Compound, Space group, System, Theory, Remark, Result
fluorinated monoclinic HfO2(-111) surface (18.3 F/nm²), -, "Si atom (bonded to 4 F) of intact adsorbed SiF4, surface coverage 0.76 nm⁻²", r²SCAN ΔSCF on r²SCAN+rVV10 geometries, "its lab check passed, but had no case like this; the surface is metastable, as it has a lower form", "Si 2p3/2 core-level binding energy (CLBE, from the surface's pre-adsorption vacuum level, aligned to one measured peak) 111.59 eV"
an extra Rh atom in amorphous MgSiO3, -, "charge +3, Fermi level at mid-gap, mean over cells' lowest sites", PBEsol on r²SCAN geometries, not checked against measurements; a learned potential made the glass, E_sol vs. bulk Rh 4.97 eV; solution energy referenced to the isolated Rh atom -1.70 eV
ordered Hf0.5Zr0.5O2, Pc, "H interstitial paired with Sr substituting for Hf, ordered alloy, lowest-energy configuration for each charge state", DD-r²SCAN, not checked against measurements, "V_rel (q = -1, EF = VBM) 14.8 Å^3; V_rel (q = -1, EF = CBM) 12.6 Å^3; strain derivative of the defect formation energy, dE_f/dε, for biaxial tension in the (001) plane, q = -1, EF at the VBM -272 meV/%; formation energy change per unit tensile strain under [100] uniaxial stress, q = -1, EF at the valence band maximum -60 meV/%"
m-ZrO2, -, "N substituting for O paired with N substituting for O, charge +2, spin 1, on the O site with 3 Zr at a mean 2.09 Å and the O site with 3 Zr at a mean 2.09 Å, about C1 symmetry, nucleus: N with 1 N at 1.26 Å and 2 Zr at 2.23 to 2.28 Å, part of the defect and with the most spin", DD-PBE0 on HSE06 geometries, "the ground state is unsure; the sign means little, as η is near 1", ¹⁴N NQCC 0.59 MHz